Simulation summary

transition-state theory on optB88-vdW//r²SCAN+rVV10 (no better than guessing on published processes) gives the initial uptake of bis(tert-butylimido)bis(dimethylamido)molybdenum after the inhibitor butanal (100 Pa; a layer with a one-molecule gap in each cell wherever it stays) on bare TiN(100) versus amorphous Al2O3 with 7.2 OH per nm² (precursor at 10 Pa) (remark: r2SCAN+rVV10 missed its lab check on sticking probabilities; first steps on ideal surfaces, not a film's selectivity; one patch of a glass that a learned potential made; the limits are for a further step that takes 1 s or no time; the slab has a lower form; this approach missed its lab check on selectivity; uptake on Al2O3 is rough; uptake on TiN(100) is rough) a lower limit of the base-10 logarithm of the rate of uptake on TiN(100) relative to that on Al₂O₃ at 350 °C of -23.7 and an upper limit of the common logarithm of the ratio of the uptake rate on the (100) surface of TiN to that on Al₂O₃ at 350 °C of -21.3.